Computed values

With r²SCAN ΔSCF, we obtain for Cu on Zn's site next to Sn on Zn's site in wurtzite ZnO (P63mc) (charge +1, atom: O with 1 Sn at 1.98 Å and 3 Zn at 2.05 to 2.10 Å, 2.0 Å from the defect) (remark: such values missed their lab check) an O 1s core-level shift relative to the perfect crystal of 1.18 eV, an initial-state component of the oxygen 1s XPS chemical shift, referenced to the defect-free host of 1.37 eV and a core-hole screening component of the oxygen 1s XPS chemical shift vs. the defect-free crystal of -0.19 eV.